First-principles data

| Crystal | Space group | Case | Method | Remark | Activation energy for C-vacancy-mediated diffusion at equilibrium under Hf-rich conditions, referenced to the most stable site [eV] | Q (V_C mechanism, equilibrium, C-rich, from the most stable site) [eV] |
|---|---|---|---|---|---|---|
| HfC | Fm-3m, #225 | Fe solute, Δμi ≤ 0 and vacancy E_f ≥ 0 as the only bounds on the rich limits, no limits from other compounds | RPBE on r2SCAN geometries | the same calculation in r2SCAN missed its lab check | 2.61 | 5.97 |